DFT results

B4 Nb4 Sn1 (Immm) was studied in PBE, where its density equals 7.61 g/cm³, its E_hull (compound itself excluded from the hull) equals 160 meV per atom, its cohesive energy Ec equals 6.79 eV atom⁻¹ and its D(EF) equals 0.48 per eV per atom. Within r2SCAN+U, Mn1 O2 Sr1 (P21/c) is found to have a density of 4.66 g/cm³. Ca1 O10 Zn9 (Cm) was studied in r2SCAN, where its density equals 5.34 g/cm³ and its cohesive energy Ec equals 3.96 eV atom⁻¹. Within r2SCAN, B2 Ca1 Mn2 (I4/mmm) is found to have a density of 4.11 g/cm³, a cohesive energy Ec of 4.37 eV atom⁻¹ and a D(EF) of 0.365 per eV per atom. Li2 Mn2 O5 (C2/m) was studied in r2SCAN+U, where its density equals 4.01 g/cm³ and its E_hull (compound itself excluded from the hull) equals 20 meV per atom. Within r2SCAN+rVV10, Zn2GaSe2 (Pmm2) is found to have a density of 5.45 g/cm³, an E_hull (compound itself excluded from the hull) of 97 meV per atom, a cohesive energy Ec of 2.93 eV atom⁻¹ and a D(EF) of 0.15 per eV per atom. Within r2SCAN+rVV10, Al2 Se4 Te1 (I4/m) is found to have a density of 4.56 g/cm³, an E_hull (compound itself excluded from the hull) of -6 meV per atom and a cohesive energy Ec of 3.69 eV atom⁻¹. CsNaGeF6 (F-43m) was studied in r2SCAN, where its density equals 3.72 g/cm³, its E_hull (compound itself excluded from the hull) equals 54 meV per atom and its cohesive energy Ec equals 4.13 eV atom⁻¹. Within r2SCAN, F3 O4 P1 Y2 (P21/m) is found to have a density of 3.71 g/cm³, an E_hull (compound itself excluded from the hull) of 128 meV per atom and a cohesive energy Ec of 6.21 eV atom⁻¹. CaS2O3·6H2O (P-1) was studied in r2SCAN+rVV10, where its density equals 1.98 g/cm³, its E_hull (compound itself excluded from the hull) equals 12 meV per atom and its cohesive energy Ec equals 3.88 eV atom⁻¹. In the lab, CaS2O3·6H2O (P-1) shows a density of 1.872 g/cm³ (triclinic). Within r2SCAN, Ba2 Nb2 O8 Sr1 (P21/m) is found to have a density of 5.15 g/cm³ and a cohesive energy Ec of 6.34 eV atom⁻¹. LiPbOBr (P4/nmm) was studied in r2SCAN, where its density equals 5.49 g/cm³, its E_hull (compound itself excluded from the hull) equals 83 meV per atom and its cohesive energy Ec equals 3.58 eV atom⁻¹. Mg7Bi5 (R3m) was studied in r2SCAN+rVV10, where its density equals 5.79 g/cm³, its E_hull (compound itself excluded from the hull) equals 62 meV per atom, its cohesive energy Ec equals 2.36 eV atom⁻¹ and its D(EF) equals 0.30 per eV per atom. Within PBE, Al1 Hf1 Ni1 (P-62m) is found to have a density of 9.28 g/cm³, an E_hull (compound itself excluded from the hull) of -74 meV per atom, a cohesive energy Ec of 5.51 eV atom⁻¹ and a D(EF) of 0.35 per eV per atom. Within r2SCAN+U, Na13 Ni7 O20 (P1) is found to have a density of 4.22 g/cm³ and an E_hull (compound itself excluded from the hull) of 69 meV per atom. Within r2SCAN, Ca1 Cd1 Pb1 (P-62m) is found to have a density of 7.18 g/cm³, a cohesive energy Ec of 2.50 eV atom⁻¹ and a D(EF) of 0.18 per eV per atom.